Compound & Theory & Remark & Reaction energy at infinite separation of the adsorbed species [eV] \\
\hline
surface step HCOOH* + Cl* → HCOO* + HCl* on the (0001) face of ruthenium & optB88-vdW//rev-vdW-DF2 & not checked against measurements & 0.86 \\